GaCoK₂F₇ (space group Imma, orthorhombic) by PBE+U -> heat of formation -2.89 eV atom⁻¹
SnIr₂Li (space group Fm3̄m, cubic) by r²SCAN -> heat of formation -0.33 eV atom⁻¹